DFT results

| Crystal | Space group | Functional | Remark | Total magnetic moment per atom [μB/atom] |
|---|---|---|---|---|
| RaSrI₄ | I4₁/amd | HSEsol | - | 0.0 |
| CsFe(CO3)2 | P-3 | r²SCAN | - | 0.0 |
| Ba₂Bi₂Se₂S₃ | Amm2 | r2SCAN+rVV10 | - | 0.0 |
| RbTh₂Se₆ | Immm | r²SCAN | - | 0.0 |
| CoNi₂In₃ | Cmmm | r²SCAN | - | 0.4 |
| Sm2SF4 | R-3m | PBE | 4f moments left out | 0.0 |
| K₂LiNbF₆ | I4/mmm | r²SCAN | - | 0.0 |
| BaMnAs₂ | Cmcm | r²SCAN | - | 0.0 |
| K₂NiAs₂ | Cmcm | PBE | - | 0.0 |
| Pb₂YbF₆ | P-62m | r²SCAN | the magnetic order is undecided | 0.0 |
| LuB₃O₆ | Ibam | PBE | - | 0.0 |
| MgAl₇P₇Te | Pmc2₁ | r²SCAN | - | 0.0 |
| Pb₂PdTeO₆ | R-3 | r²SCAN | - | 0.0 |
| CrAt₃ | R-3 | r2SCAN+rVV10 | - | 0.8 |
| SrZr(BO₃)₂ | R-3 | r2SCAN+rVV10 | - | 0.0 |
| Sc₂PtSi | Fm-3m | r²SCAN | - | 0.0 |